* Zn3Be2Te5 [C2]: Meep, on r²SCAN with the gap of HSE06 flat-lens zone efficiency at λ = 633 nm 80 %
* orthorhombic ZnGaNbW2O8 [Cmc21]: Meep, on r²SCAN with the gap of HSE06 flat-lens zone efficiency at λ = 633 nm 67 %
* orthorhombic ZnBeTe2 [Pna21]: Meep, on r²SCAN with the gap of HSE06 flat-lens zone efficiency at λ = 633 nm 77 %
* monoclinic Ti3SnO7 [P21/m]: Meep, on r²SCAN with the gap of HSE06 flat-lens zone efficiency at λ = 633 nm 59 %